DFT results

compound	symmetry	method	electron band mass [m₀]
LuGaO3	R3m, rhombohedral	DFT-PBEsol	0.24
SrGeSe2	Pmc21	DFT-PBEsol	0.24